[r2SCAN] complex of added hydrogen and a trivalent silicon center (back-bonded to three C) near the interface in Al₂O₃-covered 4H-SiC(0001), 0.9 Å into the 4H-SiC from interface 1, the Si face, (0001), of 4H-SiC against Al2O3 (remark: one site in one model; a lower structure may be missing; the same calculation in HSE06 missed its lab check): binding energy (positive if bound) relative to interstitial H 4.8 Å into the 4H-SiC (Fermi level at the VBM of 4H-SiC) = 1.31 eV, binding energy (positive if bound) relative to interstitial H 4.8 Å into the 4H-SiC (Fermi level at mid-gap of 4H-SiC) = 3.75 eV, binding energy (positive if bound) relative to interstitial H 4.8 Å into the 4H-SiC (Fermi level at the CBM of 4H-SiC) = 2.08 eV